Simulation summary

Q: What does r2SCAN+rVV10 give for HBr adsorbed on Ge(111)-(1×1)-H with monolayer H termination of the top Ge atoms (coverage 0.80 × 10¹⁴ cm⁻², molecular state) (remark: not checked against measurements)?
A: The binding energy to the surface (negative if bound) is -0.14 eV.